Computed values

Pb2AsI [R3m, rhombohedral], substitutional P impurity at the As site, 1 in 7 | r2SCAN | DOS near E_F (about ±0.4 eV) 0.080 states/eV per atom
SbGaTe3 [P2_1/m, monoclinic], sheet, 1 layer | HSEsol | electron affinity χ 4.44 eV
Nb4SiBi2 [I4/mcm, tetragonal] | PBEsol | elastic modulus C33 282.4 GPa | elastic modulus C44 77.21 GPa | polycrystalline Poisson's ratio ν (Hill average) 0.253 | longitudinal sound velocity v_l (polycrystalline) 4.761 km/s | polycrystalline shear wave velocity 2.739 km/s | Debye temperature from elastic wave velocities 336.9 K
(001)-oriented Cu4Ti surface [Pnma, orthorhombic], 6.4 Å film | HSE06 | calculated band-gap energy 0.00 eV